MgMnPd6 (I4mm), (100) surface, 5.8 Å film / HSE / work function 4.58 eV